Calculated properties

Q: What does r2SCAN+rVV10 shifted to the HSE06 gap give for Br2 Ce1 Cl4 K2 (space group C2/m)?
A: The threshold energy for direct absorption of 1 per micrometer is 3.24 eV, the calculated energy difference ΔE (absorption onset minus band gap) is 0.20 eV, the threshold energy for direct absorption of 10 per micrometer is 3.30 eV, the 589 nm absorption coefficient due to k-conserving transitions is 0.00 per μm and the ideal solar cell efficiency for a 0.5 μm thick absorber with direct absorption only is 2.5 %.

Task: estimate the r2SCAN result for Ir1 N1 Pt1 Sr2 (space group P4/mmm).
Answer: zz component of the Sr electric-field-gradient tensor in its principal axis system -6.58 ×10²¹ V/m², η of the EFG at Sr 0.18, absolute value of eQV_zz/h at the strontium nucleus 48.5 MHz, highest-frequency Sr NQR line 8.07 MHz, zz component of the N electric-field-gradient tensor in its principal axis system -4.79 ×10²¹ V/m² and η of the EFG at N 0.00

Q: What does r2SCAN+rVV10 give for AgSbTe2 (space group R-3m)?
A: The free-carrier plasma frequency is 2.78 eV, the root mean square (RMS) electron velocity on the Fermi surface is 5.63 ×10⁵ m/s, the resistivity–mean free path product (ρλ) is 38.1 ×10⁻¹⁶ Ω m², the lowest plasma frequency ω_p is 2.78 eV, the max. plasma freq. is 2.79 eV and the ρλ along the most favorable axis is 38.0 ×10⁻¹⁶ Ω m².

Q: What does r2SCAN give for In6 Pt4 Y1 (space group I-42m)?
A: The density of electronic states at ε_F is 0.18 per eV per atom.